First-principles data

SrCa2Ni3O6 (Cmmm)
functional: MACE-MPA-0 (machine-learned potential)
arithmetic mean of the Voigt and Reuss shear moduli: 56.60 GPa
VRH Young's modulus: 138.6 GPa